DFT results

| crystal | space group | system | functional | result |
|---|---|---|---|---|
| BiSiTe3 | R-3, #148 | O-for-Te substitution | r2SCAN+rVV10 with HSE06 band edges | unpaired electron number in the q = 0 state 0.00; unpaired electron number in the q = -1 state 1 |
| PbAc2Br8 | C2/m, #12 | - | r2SCAN+rVV10 | computed minimum direct band gap 3.50 eV; computed E_gap with SO coupling 2.91 eV |